DFT results

compound & space group & case & functional & remark & result \\
\hline
rhombohedral hafnium indium carbide (Hf$_{2}$InC) & R$\bar{3}$m, rhombohedral & - & r2SCAN & - & DOS within ~0.4 eV of E$_{F}$ 0.245 states/eV per atom \\
orthorhombic tungsten hafnium vanadium sulfide (W$_{2}$HfVS$_{8}$) & Pma2, orthorhombic & 2/2 superlattice & LDA & - & DOS within ~0.4 eV of E$_{F}$ 0.529 states/eV per atom \\
hexagonal YSiGe & P6/mmm, hexagonal & 3/3 superlattice & mBEEF & doubtful & DOS within ~0.4 eV of E$_{F}$ 0.500 states/eV per atom \\
tetragonal intermetallic MnCoFe$_{2}$ & P4/mmm, tetragonal & 1/1 superlattice & PBEsol & - & DOS within ~0.4 eV of E$_{F}$ 1.188 states/eV per atom; electron spin polarization in an energy window around E$_{F}$ 6.36 %; highest spin moment of any atom 2.278 μB \\
cubic intermetallic Cr$_{3}$Au & Pm$\bar{3}$n, cubic & - & OFR2 & - & DOS within ~0.4 eV of E$_{F}$ 1.174 states/eV per atom \\
cubic intermetallic TiNbCo$_{4}$ & F$\bar{4}$3m, cubic & 1/1 superlattice & WC & - & DOS within ~0.4 eV of E$_{F}$ 1.560 states/eV per atom; electron spin polarization in an energy window around E$_{F}$ -10.75 %; highest spin moment of any atom 0.403 μB \\
Cr3Sn & Pm-3n & - & rVV10 & - & DOS within ~0.4 eV of E$_{F}$ 0.989 states/eV per atom \\
hexagonal tantalum niobium boride (TaNbB$_{4}$) & P6/mmm, hexagonal & 1/1 superlattice & r2SCAN & - & DOS within ~0.4 eV of E$_{F}$ 0.316 states/eV per atom; VRH shear modulus G 211.0 GPa; isotropic Young's modulus in the Voigt–Reuss–Hill (VRH) scheme 514.6 GPa; elastic stiffness c11 617.5 GPa; elastic stiffness c13 197.1 GPa; elastic stiffness c33 460.0 GPa \\
Mn2CoRhZn4 & P4/mmm & 1 + 1 superlattice & LDA & - & DOS within ~0.4 eV of E$_{F}$ 0.694 states/eV per atom; electron spin polarization in an energy window around E$_{F}$ -46.59 %; highest spin moment of any atom 3.219 μB; magnetocrystalline anisotropy energy (MAE, easy axis positive) 0.023 meV atom⁻¹; magneto-crystalline anisotropy energy (MAE) per volume (positive values favour an easy axis) 0.290 MJ/m³; orbital magnetic moment of the most magnetic element 0.031 μB \\
Ni2GaSiGe2 & P1 & - & SG4 & - & DOS within ~0.4 eV of E$_{F}$ 0.267 states/eV per atom \\
Ag2In2SeSTe2 & R3m & 2 + 2 superlattice & LDA & - & DOS within ~0.4 eV of E$_{F}$ 0.314 states/eV per atom \\
LaAlY2Ag4 & P4/mmm & 1 + 1 superlattice & HSE06 & - & DOS within ~0.4 eV of E$_{F}$ 0.542 states/eV per atom \\